Computed values

Within HSE06, a nearest-neighbor $\mathrm{V_{O}}$–$\mathrm{S_{O}}$ pair in monoclinic hafnium oxide (#14) (on the O site with 3 Hf neighbours at a mean 2.08 Å and the O site with 3 Hf neighbours at a mean 2.08 Å, net spin 1 μB at charge -1 and 0 μB at charge -2) (remark: it has rearranged away from the named sites; one charge is never the lowest (negative U)) is found to have a ΔQ (-1/-2) of 2.99 amu^½ Å and a largest single-atom relaxation between charge states -1 and -2 of 0.12 Å.